Computed values

V4Cu3Ag9O16 [P1, triclinic] was studied in DFT (r2SCAN), where its shear modulus equals 16 GPa and its Young's modulus equals 46 GPa.

NiHf [Pnma, orthorhombic] was studied in DFT (r2SCAN), where its shear modulus equals 41 GPa and its Young's modulus equals 114 GPa.

Hf3GaB3Bi2 [P321, trigonal] was studied in DFT (PBEsol), where its shear modulus equals 26 GPa and its Young's modulus equals 68 GPa.

SrZrTeO6 [P312] was studied in DFT (r2SCAN), where its shear modulus equals 44 GPa and its Young's modulus equals 114 GPa.

Within DFT (r2SCAN), ZrCuTlS3 [Cmcm, orthorhombic] is found to have a shear modulus of 27 GPa and a Young's modulus of 68 GPa.

MgS [P4, tetragonal] was studied in DFT (r2SCAN), where its shear modulus equals 52 GPa and its Young's modulus equals 126 GPa.

CdI2-type IrTe2 was studied in r2SCAN+D4, where its shear modulus equals 26 GPa and its Young's modulus equals 69 GPa.

Hf3Sc2 [Cmcm, orthorhombic] was studied in DFT (PBEsol), where its shear modulus equals 51 GPa and its Young's modulus equals 128 GPa.